Q: What does r²SCAN give for Rb2O2 in P6_2?
A: The ρ_calc is 2.90 g/cc, the E_compound − E_competing phases is 43 meV atom⁻¹ and the cohesive energy is 2.88 eV per atom.
Measurements on Rb2O2 (Immm) find a density of 3.65 g/cm³ (273 K).

Q: What does PBE give for Ga4MnN5 in I-4?
A: The ρ_calc is 5.68 g/cc, the E_compound − E_competing phases is 138 meV atom⁻¹, the cohesive energy is 4.36 eV per atom and the DOS at EF is 0.27 per eV per atom.

Task: estimate the r²SCAN result for Fe4SrO7 in P312.
Answer: ρ_calc 4.59 g/cc, E_compound − E_competing phases 16 meV atom⁻¹ and cohesive energy 5.30 eV per atom

Task: estimate the r²SCAN result for Al3La2Br15 in R32.
Answer: ρ_calc 2.33 g/cc, E_compound − E_competing phases 6 meV atom⁻¹ and cohesive energy 3.61 eV per atom

Task: estimate the r²SCAN result for CrTe2 in Pnnm.
Answer: ρ_calc 6.67 g/cc, E_compound − E_competing phases 39 meV atom⁻¹, cohesive energy 3.02 eV per atom and DOS at EF 0.39 per eV per atom

Task: estimate the r²SCAN+rVV10 result for Hg4OF2 in Fdd2.
Answer: ρ_calc 10.47 g/cc, E_compound − E_competing phases 23 meV atom⁻¹ and cohesive energy 1.98 eV per atom

Task: estimate the r²SCAN+U result for Li3NiFe2F12 in I41md.
Answer: ρ_calc 3.66 g/cc and E_compound − E_competing phases 16 meV atom⁻¹

Q: What does r²SCAN+rVV10 give for Al4Tl2Te9 in P-1?
A: The ρ_calc is 5.77 g/cc, the E_compound − E_competing phases is 1 meV atom⁻¹ and the cohesive energy is 3.29 eV per atom.